Computed values

crystal, space group, system, functional, remark, result
GaAl2As3(100) surface, I-4m2, d_slab = 8.1 Å, PBE, -, E_surf 0.65 J m⁻²
ordered Cd0.5Hg0.5Te, P3m1, "V_Te (q = 0) (next to 1 Cd and 3 Hg), pure-element reservoirs, 36-atom supercell", r2SCAN, doubtful: it includes the strain energy of another functional's geometry, E_form 1.99 eV